Relaxed structures from a DFT study of these cases, among others:
- a bilayer of α-In2Se3-type Al2Te3 (fourfold side down) in AbBcA BaAcB stacking; sites lettered from the bottom, anions in capitals
- a bilayer of α-In2Se3-type Al2Te3 (fourfold side down) in AbBcA CbBaC stacking; sites lettered from the bottom, anions in capitals
- a bilayer of α-In2Se3-type Al2Te3 (fourfold side down) midway between AbBcA BaAcB and AbBcA CbBaC stacking; sites lettered from the bottom, anions in capitals
- a bilayer of α-In2Se3-type Al2Te3 (fourfold side down) in AbBcA AcCbA stacking; sites lettered from the bottom, anions in capitals
- a bilayer of α-In2Se3-type Al2Te3 (fourfold side down) sliding from AbBcA BaAcB to AbBcA CbBaC stacking; sites lettered from the bottom, anions in capitals
- a bilayer of α-In2Se3-type Al2Te3 (fourfold side down) with its upper layer shifted 1/6 of the cell's long diagonal from AbBcA AcCbA stacking; sites lettered from the bottom, anions in capitals
- a bilayer of α-In2Se3-type Al2Te3 (fourfold side down) with its upper layer shifted 5/12 of the cell's long diagonal from AbBcA AcCbA stacking; sites lettered from the bottom, anions in capitals
- a bilayer of α-In2Se3-type Al2Te3 (fourfold side down) with its upper layer shifted 7/12 of the cell's long diagonal from AbBcA AcCbA stacking; sites lettered from the bottom, anions in capitals

They can include metastable forms, forms that only their symmetry keeps from distorting, and reference structures, such as a clean host or a free molecule. Many lattices were held, and may come from another functional.

A free-standing sheet (4 Al and 6 Te atoms), relaxed in r2SCAN+rVV10:
10
Lattice="3.5375 -2.0424 0 3.5375 2.0424 0 0 0 31" pbc="T T F"
Te 0 0 6.493
Al 2.358 0 7.737
Te 2.358 0 10.279
Al 4.717 0 11.972
Te 0 0 13.344
Te 0 0 17.656
Al 4.717 0 18.9
Te 4.717 0 21.445
Al 2.358 0 23.139
Te 0 0 24.51

A free-standing sheet (4 Al and 6 Te atoms), relaxed in r2SCAN+rVV10 with the layers' lateral shift held:
10
Lattice="3.5375 -2.0424 0 3.5375 2.0424 0 0 0 31" pbc="T T F"
Te 0.085 0 6.698
Al 2.442 0 7.943
Te 2.343 0 10.483
Al 4.645 0 12.177
Te 6.994 0 13.548
Te 1.294 0 17.453
Al 6.004 0 18.697
Te 5.863 0 21.237
Al 3.44 0 22.934
Te 1.087 0 24.305

A free-standing sheet (4 Al and 6 Te atoms), relaxed in r2SCAN+rVV10:
10
Lattice="3.5375 -2.0424 0 3.5375 2.0424 0 0 0 31" pbc="T T F"
Te 0 0 6.865
Al 2.358 0 8.11
Te 2.358 0 10.652
Al 4.717 0 12.343
Te 0 0 13.715
Te 2.358 0 17.285
Al 0 0 18.529
Te 0 0 21.073
Al 4.717 0 22.766
Te 2.358 0 24.138

A free-standing sheet (4 Al and 6 Te atoms), relaxed in r2SCAN+rVV10 with the layers' lateral shift held:
10
Lattice="3.5375 -2.0424 0 3.5375 2.0424 0 0 0 31" pbc="T T F"
Te 7.037 0 6.834
Al 2.321 0 8.078
Te 2.366 0 10.62
Al 4.749 0 12.313
Te 0.035 0 13.685
Te 2.908 0 17.316
Al 0.551 0 18.559
Te 0.601 0 21.103
Al 5.341 0 22.798
Te 2.981 0 24.17

A free-standing sheet (4 Al and 6 Te atoms), relaxed in r2SCAN+rVV10 with the layers' lateral shift held:
10
Lattice="3.5375 -2.0424 0 3.5375 2.0424 0 0 0 31" pbc="T T F"
Te 7.066 0 6.798
Al 2.35 0 8.042
Te 2.36 0 10.585
Al 4.723 0 12.275
Te 0.01 0 13.648
Te 3.532 0 17.352
Al 1.172 0 18.596
Te 1.182 0 21.14
Al 5.9 0 22.834
Te 3.542 0 24.206

A free-standing sheet (4 Al and 6 Te atoms), relaxed in r2SCAN+rVV10 with the layers' lateral shift held:
10
Lattice="3.5375 -2.0424 0 3.5375 2.0424 0 0 0 31" pbc="T T F"
Te 0.023 0 6.832
Al 2.381 0 8.076
Te 2.353 0 10.618
Al 4.696 0 12.309
Te 7.054 0 13.682
Te 4.162 0 17.319
Al 1.8 0 18.561
Te 1.76 0 21.106
Al 6.456 0 22.8
Te 4.099 0 24.173

A free-standing sheet (4 Al and 6 Te atoms), relaxed in r2SCAN+rVV10:
10
Lattice="3.5375 -2.0424 0 3.5375 2.0424 0 0 0 31" pbc="T T F"
Te 0 0 6.868
Al 2.358 0 8.113
Te 2.358 0 10.655
Al 4.717 0 12.344
Te 0 0 13.716
Te 4.717 0 17.283
Al 2.358 0 18.526
Te 2.358 0 21.071
Al 0 0 22.763
Te 4.717 0 24.136

A free-standing sheet (4 Al and 6 Te atoms), relaxed in r2SCAN+rVV10 with the layers' lateral shift held:
10
Lattice="3.5375 -2.0424 0 3.5375 2.0424 0 0 0 31" pbc="T T F"
Te 7 0 6.682
Al 2.284 0 7.926
Te 2.374 0 10.467
Al 4.781 0 12.16
Te 0.069 0 13.532
Te 5.804 0 17.468
Al 3.452 0 18.712
Te 3.56 0 21.254
Al 1.258 0 22.951
Te 5.972 0 24.322

A free-standing sheet (4 Al and 6 Te atoms), relaxed in rev-vdW-DF2:
10
Lattice="3.5458 -2.0472 0 3.5458 2.0472 0 0 0 32" pbc="T T F"
Te 0 0 6.993
Al 2.364 0 8.261
Te 2.364 0 10.824
Al 4.728 0 12.513
Te 0 0 13.904
Te 0 0 18.096
Al 4.728 0 19.363
Te 4.728 0 21.93
Al 2.364 0 23.621
Te 0 0 25.011

A free-standing sheet (4 Al and 6 Te atoms), relaxed in rev-vdW-DF2 with the layers' lateral shift held:
10
Lattice="3.5458 -2.0472 0 3.5458 2.0472 0 0 0 32" pbc="T T F"
Te 0.112 0 7.216
Al 2.474 0 8.483
Te 2.339 0 11.043
Al 4.635 0 12.736
Te 6.987 0 14.127
Te 1.351 0 17.876
Al 6.07 0 19.143
Te 5.855 0 21.702
Al 3.404 0 23.4
Te 1.049 0 24.791

A free-standing sheet (4 Al and 6 Te atoms), relaxed in rev-vdW-DF2:
10
Lattice="3.5458 -2.0472 0 3.5458 2.0472 0 0 0 32" pbc="T T F"
Te 0 0 7.369
Al 2.364 0 8.637
Te 2.364 0 11.201
Al 4.728 0 12.888
Te 0 0 14.28
Te 2.364 0 17.719
Al 0 0 18.986
Te 0 0 21.555
Al 4.728 0 23.245
Te 2.364 0 24.637

A free-standing sheet (4 Al and 6 Te atoms), relaxed in rev-vdW-DF2 with the layers' lateral shift held:
10
Lattice="3.5458 -2.0472 0 3.5458 2.0472 0 0 0 32" pbc="T T F"
Te 7.04 0 7.341
Al 2.313 0 8.608
Te 2.377 0 11.171
Al 4.77 0 12.86
Te 0.047 0 14.251
Te 2.899 0 17.748
Al 0.537 0 19.015
Te 0.608 0 21.582
Al 5.366 0 23.274
Te 3.001 0 24.666

A free-standing sheet (4 Al and 6 Te atoms), relaxed in rev-vdW-DF2 with the layers' lateral shift held:
10
Lattice="3.5458 -2.0472 0 3.5458 2.0472 0 0 0 32" pbc="T T F"
Te 7.081 0 7.303
Al 2.353 0 8.571
Te 2.366 0 11.135
Al 4.735 0 12.821
Te 0.011 0 14.214
Te 3.539 0 17.786
Al 1.173 0 19.052
Te 1.186 0 21.621
Al 5.915 0 23.311
Te 3.551 0 24.703

A free-standing sheet (4 Al and 6 Te atoms), relaxed in rev-vdW-DF2 with the layers' lateral shift held:
10
Lattice="3.5458 -2.0472 0 3.5458 2.0472 0 0 0 32" pbc="T T F"
Te 0.035 0 7.343
Al 2.398 0 8.61
Te 2.355 0 11.174
Al 4.698 0 12.859
Te 7.061 0 14.252
Te 4.19 0 17.747
Al 1.822 0 19.013
Te 1.758 0 21.581
Al 6.456 0 23.272
Te 4.094 0 24.665

A free-standing sheet (4 Al and 6 Te atoms), relaxed in rev-vdW-DF2:
10
Lattice="3.5458 -2.0472 0 3.5458 2.0472 0 0 0 32" pbc="T T F"
Te 0 0 7.379
Al 2.364 0 8.647
Te 2.364 0 11.212
Al 4.728 0 12.895
Te 0 0 14.288
Te 4.728 0 17.711
Al 2.364 0 18.975
Te 2.364 0 21.546
Al 0 0 23.235
Te 4.728 0 24.629

A free-standing sheet (4 Al and 6 Te atoms), relaxed in rev-vdW-DF2 with the layers' lateral shift held:
10
Lattice="3.5458 -2.0472 0 3.5458 2.0472 0 0 0 32" pbc="T T F"
Te 6.989 0 7.196
Al 2.263 0 8.464
Te 2.392 0 11.024
Al 4.813 0 12.714
Te 0.091 0 14.106
Te 5.788 0 17.895
Al 3.432 0 19.161
Te 3.58 0 21.725
Al 1.283 0 23.42
Te 6.01 0 24.811

A free-standing sheet (4 Al and 6 Te atoms), relaxed in optB86b-vdW:
10
Lattice="3.5416 -2.0448 0 3.5416 2.0448 0 0 0 32" pbc="T T F"
Te 0 0 6.996
Al 2.361 0 8.265
Te 2.361 0 10.828
Al 4.722 0 12.515
Te 0 0 13.907
Te 0 0 18.093
Al 4.722 0 19.362
Te 4.722 0 21.928
Al 2.361 0 23.617
Te 0 0 25.008

A free-standing sheet (4 Al and 6 Te atoms), relaxed in optB86b-vdW with the layers' lateral shift held:
10
Lattice="3.5416 -2.0448 0 3.5416 2.0448 0 0 0 32" pbc="T T F"
Te 0.11 0 7.215
Al 2.469 0 8.484
Te 2.335 0 11.043
Al 4.632 0 12.733
Te 6.981 0 14.126
Te 1.346 0 17.877
Al 6.06 0 19.146
Te 5.847 0 21.704
Al 3.404 0 23.4
Te 1.051 0 24.791

A free-standing sheet (4 Al and 6 Te atoms), relaxed in optB86b-vdW:
10
Lattice="3.5416 -2.0448 0 3.5416 2.0448 0 0 0 32" pbc="T T F"
Te 0 0 7.37
Al 2.361 0 8.639
Te 2.361 0 11.202
Al 4.722 0 12.888
Te 0 0 14.28
Te 2.361 0 17.719
Al 0 0 18.988
Te 0 0 21.555
Al 4.722 0 23.243
Te 2.361 0 24.636

A free-standing sheet (4 Al and 6 Te atoms), relaxed in optB86b-vdW with the layers' lateral shift held:
10
Lattice="3.5416 -2.0448 0 3.5416 2.0448 0 0 0 32" pbc="T T F"
Te 7.032 0 7.342
Al 2.311 0 8.611
Te 2.374 0 11.173
Al 4.764 0 12.859
Te 0.046 0 14.252
Te 2.896 0 17.748
Al 0.537 0 19.017
Te 0.608 0 21.583
Al 5.358 0 23.272
Te 2.996 0 24.665

A free-standing sheet (4 Al and 6 Te atoms), relaxed in optB86b-vdW with the layers' lateral shift held:
10
Lattice="3.5416 -2.0448 0 3.5416 2.0448 0 0 0 32" pbc="T T F"
Te 7.073 0 7.304
Al 2.351 0 8.573
Te 2.363 0 11.136
Al 4.73 0 12.82
Te 0.011 0 14.214
Te 3.535 0 17.786
Al 1.172 0 19.054
Te 1.185 0 21.622
Al 5.908 0 23.31
Te 3.547 0 24.703

A free-standing sheet (4 Al and 6 Te atoms), relaxed in optB86b-vdW with the layers' lateral shift held:
10
Lattice="3.5416 -2.0448 0 3.5416 2.0448 0 0 0 32" pbc="T T F"
Te 0.034 0 7.342
Al 2.395 0 8.611
Te 2.352 0 11.174
Al 4.693 0 12.857
Te 7.053 0 14.251
Te 4.184 0 17.749
Al 1.818 0 19.015
Te 1.756 0 21.583
Al 6.45 0 23.272
Te 4.091 0 24.666

A free-standing sheet (4 Al and 6 Te atoms), relaxed in optB86b-vdW:
10
Lattice="3.5416 -2.0448 0 3.5416 2.0448 0 0 0 32" pbc="T T F"
Te 0 0 7.378
Al 2.361 0 8.647
Te 2.361 0 11.211
Al 4.722 0 12.892
Te 0 0 14.287
Te 4.722 0 17.713
Al 2.361 0 18.979
Te 2.361 0 21.548
Al 0 0 23.235
Te 4.722 0 24.63

A free-standing sheet (4 Al and 6 Te atoms), relaxed in optB86b-vdW with the layers' lateral shift held:
10
Lattice="3.5416 -2.0448 0 3.5416 2.0448 0 0 0 32" pbc="T T F"
Te 6.982 0 7.197
Al 2.261 0 8.466
Te 2.389 0 11.025
Al 4.805 0 12.714
Te 0.09 0 14.106
Te 5.782 0 17.895
Al 3.429 0 19.163
Te 3.577 0 21.726
Al 1.28 0 23.419
Te 6 0 24.81

A free-standing sheet (4 Al and 6 Te atoms), relaxed in LDA:
10
Lattice="3.4945 -2.0176 0 3.4945 2.0176 0 0 0 31" pbc="T T F"
Te 0 0 6.598
Al 2.33 0 7.854
Te 2.33 0 10.392
Al 4.659 0 12.046
Te 0 0 13.426
Te 0 0 17.573
Al 4.659 0 18.83
Te 4.659 0 21.372
Al 2.33 0 23.03
Te 0 0 24.409

A free-standing sheet (4 Al and 6 Te atoms), relaxed in LDA with the layers' lateral shift held:
10
Lattice="3.4945 -2.0176 0 3.4945 2.0176 0 0 0 31" pbc="T T F"
Te 0.084 0 6.813
Al 2.412 0 8.069
Te 2.307 0 10.604
Al 4.592 0 12.26
Te 6.912 0 13.641
Te 1.28 0 17.359
Al 5.933 0 18.616
Te 5.784 0 21.155
Al 3.401 0 22.816
Te 1.075 0 24.196

A free-standing sheet (4 Al and 6 Te atoms), relaxed in LDA:
10
Lattice="3.4945 -2.0176 0 3.4945 2.0176 0 0 0 31" pbc="T T F"
Te 0 0 7.015
Al 2.33 0 8.27
Te 2.33 0 10.809
Al 4.659 0 12.461
Te 0 0 13.844
Te 2.33 0 17.154
Al 0 0 18.412
Te 0 0 20.957
Al 4.659 0 22.614
Te 2.33 0 23.996

A free-standing sheet (4 Al and 6 Te atoms), relaxed in LDA with the layers' lateral shift held:
10
Lattice="3.4945 -2.0176 0 3.4945 2.0176 0 0 0 31" pbc="T T F"
Te 6.942 0 6.982
Al 2.283 0 8.237
Te 2.344 0 10.775
Al 4.696 0 12.428
Te 0.042 0 13.81
Te 2.861 0 17.188
Al 0.533 0 18.446
Te 0.601 0 20.989
Al 5.283 0 22.647
Te 2.953 0 24.028

A free-standing sheet (4 Al and 6 Te atoms), relaxed in LDA with the layers' lateral shift held:
10
Lattice="3.4945 -2.0176 0 3.4945 2.0176 0 0 0 31" pbc="T T F"
Te 6.978 0 6.94
Al 2.319 0 8.196
Te 2.333 0 10.734
Al 4.667 0 12.386
Te 0.011 0 13.768
Te 3.486 0 17.23
Al 1.155 0 18.487
Te 1.17 0 21.032
Al 5.831 0 22.688
Te 3.501 0 24.07

A free-standing sheet (4 Al and 6 Te atoms), relaxed in LDA with the layers' lateral shift held:
10
Lattice="3.4945 -2.0176 0 3.4945 2.0176 0 0 0 31" pbc="T T F"
Te 0.031 0 6.983
Al 2.36 0 8.239
Te 2.32 0 10.778
Al 4.634 0 12.427
Te 6.962 0 13.811
Te 4.124 0 17.187
Al 1.79 0 18.443
Te 1.733 0 20.988
Al 6.369 0 22.645
Te 4.04 0 24.028

A free-standing sheet (4 Al and 6 Te atoms), relaxed in LDA:
10
Lattice="3.4945 -2.0176 0 3.4945 2.0176 0 0 0 31" pbc="T T F"
Te 0 0 7.024
Al 2.33 0 8.28
Te 2.33 0 10.819
Al 4.659 0 12.467
Te 0 0 13.851
Te 4.659 0 17.146
Al 2.33 0 18.401
Te 2.33 0 20.949
Al 0 0 22.604
Te 4.659 0 23.989

A free-standing sheet (4 Al and 6 Te atoms), relaxed in LDA with the layers' lateral shift held:
10
Lattice="3.4945 -2.0176 0 3.4945 2.0176 0 0 0 31" pbc="T T F"
Te 6.917 0 6.797
Al 2.259 0 8.054
Te 2.352 0 10.59
Al 4.717 0 12.245
Te 0.064 0 13.625
Te 5.739 0 17.374
Al 3.416 0 18.63
Te 3.521 0 21.172
Al 1.234 0 22.832
Te 5.893 0 24.212

A free-standing sheet (4 Al and 6 Te atoms), relaxed in r2SCAN+rVV10 with the layers' lateral shift held:
10
Lattice="3.5375 -2.0424 0 3.5375 2.0424 0 0 0 31" pbc="T T F"
Te 3.529 1.979 6.752
Al 2.35 -0.062 7.996
Te 2.359 0.012 10.537
Al 4.723 0.054 12.231
Te 3.547 -1.983 13.603
Te 3.528 0.428 17.395
Al 1.17 0.434 18.638
Te 1.183 0.534 21.181
Al 5.904 0.58 22.877
Te 3.544 0.577 24.249
